Simulation summary

| Compound | Space group | Case | Method | Remark | Result |
|---|---|---|---|---|---|
| bond scission of adsorbed CH3NH2 that gives CH3NH* and H* on rhodium (111) | - | - | RPBE//rev-vdW-DF2 | not checked against measurements | reaction energy (each species adsorbed separately) 0.29 eV |
| interstitial H in amorphous In-Ga-Zn-O with an In:Ga:Zn atomic ratio of 1:3:2 | - | OH species in charge state -1, O–Ga bond length 1.83 Å, O–Zn bond length 2.19 Å, nonbonded H···O 1.94 Å to the next O | r2SCAN | a learned potential made the glass; this method's wavenumbers just missed their lab check | harmonic O-H stretch wavenumber 3466 cm-1; O-H bond length 0.979 Å; Bader charge of H 0.60 e |
| 3-layer MoS2 with AbA BcB AbA stacking | - | registry given bottom first, anions in caps, applied Ez = D/ε0 with z pointing up, frozen ions | LDA | not checked against measurements | computed band gap at 2 V/nm 0.877 eV |
| layered hexagonal Al0.67Sc0.33N doped with 16.7 cat% Ga, held flat | - | epitaxially strained to the (0001) plane of the wurtzite phase at -1% biaxial strain, single Al24Sc16Ga8N48 SQS | r2SCAN+rVV10 | not checked against measurements | energy relative to the wurtzite film 334.6 meV per formula unit |
| amorphous multicomponent oxide with In, Ga and Zn cations in a mole ratio of 2:3:1 | - | Ga atom (bonded to 4 O; 3.73 Å from the defect) at interstitial H (charge +1; as a hydroxyl; nearest metals Ga at 2.4 Å, In at 2.6 Å, In at 2.9 Å, Zn at 3.0 Å and Ga at 3.1 Å) | LAK on r2SCAN geometries | such values missed their lab check; a learned potential made the glass; includes a lasting rearrangement of the glass | quadrupole coupling C_Q of ⁷¹Ga -20.2 MHz |
| Si | Fd-3m | recoiling Si atom, bonded to 4 Si, 144-atom cell at 0 K, kicked along [-1 -0.52 -0.09], 43° from pointing at a bonded neighbour, on a line that passes 1.2 Å from the Si atom 3.7 Å ahead, one trajectory after a recoil of 35.7 eV | r2SCAN molecular dynamics | from the last frame, without relaxing | number of vacant Si sites left 1; number of atoms left out of place (interstitial, shifted or on another element's site) 2; number of atoms that took a like atom's site 1; final distance of the struck atom from its site 4.5 Å |
| the reaction CCCHCHCCC* → CCHCHCC* + C2* on Mo(110) | - | - | optB88-vdW//rev-vdW-DF2 | the same calculation in rev-vdW-DF2 missed its lab check; the saddle has no imaginary mode on a rigid slab | activation barrier from the adsorbed reactant 1.03 eV |
| a shorted capacitor of tetragonal (P4mm) PbTiO3 (001) between RuO2-ended SrRuO3(001) electrodes | - | 17 cation planes thick, ending in PbO, cubic perovskite SrRuO3 strained to fit the film, abrupt single-domain model, with Sr in place of all the outermost cations at its top interface, polarized away from the top interface, planes counted from the interface that the polarization points away from | r2SCAN+rVV10 | not checked against measurements | density of states at the Fermi level in cation plane 7 2.4e-06 per eV per cation; density of states at the Fermi level in cation plane 8 4.6e-07 per eV per cation; density of states at the Fermi level in cation plane 9 2.7e-07 per eV per cation; density of states at the Fermi level in cation plane 10 1.8e-06 per eV per cation; density of states at the Fermi level in cation plane 11 1e-06 per eV per cation; density of states at the Fermi level in cation plane 12 4.3e-05 per eV per cation |
| amorphous multicomponent oxide with In, Ga and Zn cations in a mole ratio of 3:1:1 | - | O atom (bonded to 1 In and 3 Zn; 3.78 Å from the defect) at an O vacancy (charge 0; the missing O was bonded to 2 In and 1 Zn; nearest metals In at 1.7 Å, Zn at 1.8 Å, In at 1.9 Å, In at 3.3 Å and Zn at 3.3 Å) | HSE06 on r2SCAN geometries | such values missed their lab check; a learned potential made the glass; it may ionize in a larger cell; includes a lasting rearrangement of the glass; the sign means little, as η is near 1 | quadrupole coupling C_Q of ¹⁷O 2.61 MHz |
| amorphous indium-zinc oxide (1:3 In:Zn) | - | O atom (bonded to 2 In and 1 Zn; to 2 In and 2 Zn without the defect; 1.49 Å from the defect) at interstitial H (charge -1; as a hydroxyl; nearest metals Zn at 2.2 Å, Zn at 2.3 Å, Zn at 2.4 Å, Zn at 2.6 Å and In at 2.8 Å) | LAK on r2SCAN geometries | such values missed their lab check; a learned potential made the glass; it may ionize in a larger cell; metals trap two of the electrons, and in HSE06 such forms are almost never as stable as charge +1 | quadrupole coupling C_Q of ¹⁷O 4.18 MHz |
| Cl at the Σ3 (112)[1-10] symmetric tilt grain boundary in fcc Ir | - | one solute atom per 0.72 nm² | r2SCAN | not checked against measurements | free-surface segregation energy from a substitutional site in bulk Ir (negative if bound) (solute at its most stable site on either fracture surface) -7.06 eV |
| MeOH adsorbed on amorphous Si2N2O with 1.7 NH2, 3.4 OH and 3.4 NH per nm² | - | molecularly adsorbed at 0.85 per nm² | r2SCAN+rVV10 | one small patch, and a learned potential made the glass; the surface is metastable, as it has a lower form | net Bader charge on the adsorbate 0.01 e; vacuum level shift on adsorption -0.29 eV |
| SrTiO3 in its perovskite form | - | (111) film at +1% biaxial strain, space group Cc, pseudocubic axes a ≤ b ≤ c | PBEsol on r2SCAN+rVV10 geometries | this method missed its lab check | optical permittivity along a 6.08; optical permittivity along b 6.16; optical permittivity along c 6.13 |
| a-Ta2O5 with a surface OH coverage of 4.7 per nm² | - | reaction O-H* + Ru(EtCp)2 → O-Ru(EtCp)* + EtCpH (Ru(EtCp)2 = bis(ethylcyclopentadienyl)ruthenium) at a full inhibitor layer of trimethoxy(propyl)silane (bound by Si(nPr)(OMe)3 + H* → SiC5H13O2* + CH4O; 1.6 per nm²), less one molecule per cell,, 1.27 nm² slab cell, gas phase at 10 Pa | transition-state theory on optB88-vdW//r2SCAN+rVV10 | not checked against measurements; from a constrained structure, not a true saddle; one patch of a glass that a learned potential made; the slab has a lower form; with estimated vibrations | Arrhenius activation energy of the reaction from the adsorbed state (250 °C) 0.91 eV; log10 of the rate constant of the reaction from the adsorbed state in s⁻¹ (250 °C) 3.3; log10 of the reverse rate constant in s⁻¹ (250 °C) 9.6; log10 of the forward rate per site in s⁻¹, ignoring the reverse reaction (250 °C) 1.0 |
| bare wurtzite ZnO(10-10) | - | etch step *OH + *OH → *O + H2O(g) (H2O forming from OH and a neighbouring OH; once the site has reacted with 2 HCl), 1.34 nm² cell | r2SCAN+rVV10 | not checked against measurements; a better way to the gas may need less | desorption energy of the gaseous product 1.30 eV |
| AlMe3 adsorbed on the bare titanium (0001) surface | - | molecularly adsorbed at 0.84 per nm² | vdW-DF2 | at best metastable, as a reacted form is lower in r2SCAN+rVV10 | shortest bond from adsorbate Al to surface Ti 2.75 Å |